Computed values

Q: What does phonons at Γ and the response to a field (r2SCAN+rVV10) give for ordered MoTe1.5Se0.5 (space group #194) (temperature: 900, bands: hse06, carriers: electrons, doping: 19)?
A: The zero-frequency dielectric constant ε(0) given to AMSET is 15.8 and the effective polar optical phonon energy ħω_po is 31 meV.

Q: What does phonons at Γ and the response to a field (r2SCAN+U) give for delafossite CuRhO2 (space group R-3m) (temperature: 600, bands: hse06, carriers: holes, doping: 19)?
A: The zero-frequency dielectric constant ε(0) given to AMSET is 10.3 and the effective polar optical phonon energy ħω_po is 79 meV.

Task: estimate the r2SCAN+rVV10 result for 2H-indium arsenide.
Answer: crystallographic density Dx 5.60 g/cm3, E_compound − E_competing phases 7 meV/atom and cohesive energy 3.21 eV/atom
In experiments on InAs (F-43m), the density is 5.67 g/cm³. In experiments on InAs (zinc blende, F-43m), the cohesive energy is 549 kJ/mol.

Q: What does r2SCAN+rVV10 give for Th6Rb12Se19 (space group #2)?
A: The modulus of elasticity in shear is 16 GPa and the E is 41 GPa.